According to r2SCAN+rVV10, an unsupported GaN(100) film (NaCl structure, Fm-3m, 8 cation layers) (adsorbate-free) (remark: not checked against measurements) has a mean QTAIM charge of the cations in cation plane 1 from the surface (top and bottom averaged) of 1.67 e, a mean QTAIM charge of the cations in cation plane 2 from the surface (top and bottom averaged) of 1.71 e, a mean QTAIM charge of the cations in cation plane 3 from the surface (top and bottom averaged) of 1.74 e and a mean QTAIM charge of the cations in cation plane 4 from the surface (top and bottom averaged) of 1.73 e.
According to rev-vdW-DF2, EtCpH adsorbed on Mo(110) (EtCpH: 1-ethylcyclopentadiene) (remark: this method missed its lab check on binding energies) has a Gibbs free energy change on adsorption (harmonic) at 200 °C and 10 Pa of -1.21 eV, a Gibbs free energy change on adsorption (harmonic) at 300 °C and 10 Pa of -0.91 eV and a Gibbs free energy change on adsorption (harmonic) at 400 °C and 10 Pa of -0.61 eV.
At the r2SCAN+rVV10 level, one H2 molecule in amorphous Nb2O5 (at one cell's bottleneck, in a ring of 5 Nb and 5 O atoms, centred 1.75 Å from the nearest atom of the undisturbed glass, closest contact H to O 2.12 Å) (remark: not checked against measurements; a learned potential made the glass) shows an E_TS − E_gas for permeation (TS: highest point of the easiest path through the glass, gas: free-gas reference state) of 0.99 eV, a percolation barrier for diffusion through the glass, measured from the deepest site of 1.14 eV and a ΔZPE (permeation barrier) of 0.15 eV.
At the r²SCAN level, a Si interstitial (Si_i) in orthorhombic LuSi (lutetium monosilicide) (Cmcm) (remark: not checked against measurements) shows a saddle-point volume minus initial-state volume for a jump along b of 9.9 Å3, a Vineyard attempt frequency along b of 4.3 THz and an unstable-mode frequency (magnitude) at the saddle point for diffusion along the b axis of 1.9 THz.